Simulation summary

(1 1 0)-oriented MnFe2Co surface in Pmm2, 7.9 Å thick layer
functional: DFT-HSE06
density of states within about 0.2 eV of the Fermi level: 0.208 states/eV per atom
spin polarisation near the Fermi level: 4.91 %
largest spin moment on one atom: 4.124 μB

Mg2Zn4In3GaO12 in Pm
functional: MACE-MPA-0+D3(BJ) (machine-learned potential)
transverse speed of sound in a polycrystal: 2.576 km/s
elastic Debye temperature: 371.4 K

Mg2Sc2Ag3 in R-3m
functional: vdW-DF
remark: doubtful: it includes the strain energy of another functional's geometry
formation energy: -0.17 eV per atom

K5LiSb2 in R-3m, Zn substituting for Li (ZnLi), 1/4 substitution
functional: DFT-HSE06
remark: doubtful: it includes the strain energy of another functional's geometry
substitution energy: 0.90 eV

Al2PAs in P3m1, neutral P vacancy (VP) (site 2 of 4), 64 atoms per supercell, pure elements as reference
functional: PET-OMat-S (machine-learned potential)
formation energy: 3.92 eV

CoCu2 in P-6m2
functional: EAM (force field)
shear modulus (Hill average): 54.95 GPa
Young's modulus (Hill average): 145.6 GPa
elastic constant C11: 229.2 GPa
elastic constant C12: 120.2 GPa
elastic constant C13: 72.56 GPa
elastic constant C33: 260.9 GPa

Sc4Te3S9 in Cm
functional: PET-OMAD-S (machine-learned potential)
remark: doubtful: it includes the strain energy of another functional's geometry
formation energy: -1.09 eV per atom

MgScNi in Cmcm, (001) surface, 3.8 Å film
functional: HSEsol
work function: 3.56 eV